VTeSe4 [C2/m, monoclinic] was studied in r²SCAN+rVV10, where its size of the spin moment per vanadium atom with spin-orbit interaction included equals 1.54 μB and its spin contribution to the total magnetic moment with SOC equals 1.16 μB per formula unit.
GdFe3(BO3)4 [P3_121, trigonal] was studied in r²SCAN+U, where its electron density-of-states effective mass equals 22 m_e, its effective conduction band density of states (300 K) equals 2.5e+21 cm^-3, its energy offset of the next same-spin conduction band equals 0.00 eV, its mh* equals 4.0 m_e, its m*_DOS,h equals 3.7 m_e and its 300 K effective density of valence-band states NV equals 1.8e+20 cm^-3.
Within DFT-r2SCAN, Sc2FeIr5B2 [P4/mbm, tetragonal] is found to have an average interband ε₂ between 800 and 2500 nm of 19.
Within DFT-r2SCAN, NiPdGa [Pnma] is found to have an imaginary part of the interband dielectric function at 0.5 eV of 63, an imaginary part of the interband dielectric function at 0.75 eV of 42, an imaginary part of the interband dielectric function at 1 eV of 39, an imaginary part of the interband dielectric function at 1.25 eV of 38, an imaginary part of the interband dielectric function at 1.5 eV of 26 and an imaginary part of the interband dielectric function at 2 eV of 17.
Ba3Rh7B2 [R-3m, rhombohedral] was studied in DFT-r2SCAN, where its Ba 5p electron count per atom (filled states) equals 5.9, its normalized first moment of the occupied Ba 5p projected density of states about EF equals -12.98 eV, its Rh 4d electron count per atom (filled states) equals 8.4, its normalized first moment of the occupied Rh 4d projected density of states about EF equals -2.01 eV, its B 2p electron count per atom (filled states) equals 2.3 and its normalized first moment of the occupied B 2p projected density of states about EF equals -3.96 eV.
Within DFT-r2SCAN, YPtZn3 [P2_1/m, monoclinic] is found to have a free-carrier plasma frequency of 4.57 eV, a root-mean-square Fermi velocity of 6.13 ×10⁵ m/s, a ρ0 × λ of 15.7 ×10⁻¹⁶ Ω m², a plasma frequency along the direction where it is lowest of 3.96 eV, an ωp,max of 5.09 eV and a product of bulk resistivity and mean free path (ρ0λ) along the optimal axis of 13.5 ×10⁻¹⁶ Ω m².
Within r²SCAN+rVV10 shifted to the HSE06 gap, K2BiAuCl6 [P1] is found to have a refractive index at 589 nm at 13° to the c axis of 1.86, a real part of the refractive index at 589 nm with the electric field 62° off the a axis of 1.89 and a refractive index n at 30° from [010] (λ = 589 nm) of 1.97.
Within DFT-r2SCAN, ScRh4CuAl2 [P4/mmm, tetragonal] is found to have a free-carrier plasma frequency of 4.01 eV, a root-mean-square Fermi velocity of 4.80 ×10⁵ m/s, a ρ0 × λ of 15.7 ×10⁻¹⁶ Ω m², a plasma frequency along the direction where it is lowest of 3.75 eV, an ωp,max of 4.13 eV and a product of bulk resistivity and mean free path (ρ0λ) along the optimal axis of 14.9 ×10⁻¹⁶ Ω m².
Within DFT-r2SCAN, FeNi9Cu2 [P4/mmm] is found to have a net spin moment of 0.74 Bohr magnetons per atom.
Within r²SCAN+rVV10, CsHgBr3 [Pm-3m, cubic] is found to have a Cs 5p electron count per atom (filled states) of 6.0, a normalized first moment of the occupied Cs 5p projected density of states about EF of -7.15 eV, a Hg 5d electron count per atom (filled states) of 10, a normalized first moment of the occupied Hg 5d projected density of states about EF of -6.14 eV, a Br 4p electron count per atom (filled states) of 5.6 and a normalized first moment of the occupied Br 4p projected density of states about EF of -1.73 eV.
Within DFT-r2SCAN, RbSc(SeO3)(SeO4) [R-3m] is found to have a dE_g/dP of 21.4 meV/GPa, a theoretical volumetric deformation potential of the energy gap of -0.45 eV, a theoretical direct band gap deformation potential ∂Eg,dir/∂ln V of -0.70 eV and a modulus of hydrostatic compression of 21.1 GPa.
ZrPdZn2 [F-43m, cubic] was studied in DFT-r2SCAN, where its ε1 at 633 nm equals -1.8 and its imaginary dielectric function ε2(633 nm) equals 15.